Simulation summary

r2SCAN on HSE06 geometries run on aluminium nitride (AlN), cobalt incorporated on the aluminum sublattice (Co_{Al}), charge 0, spin 2, about Cs symmetry, nucleus: Co with 4 N at 1.93 to 1.96 Å, part of the defect and with the most spin (remark: not checked against measurements) finished: quadrupolar coupling constant C_Q of ⁵⁹Co = 182 MHz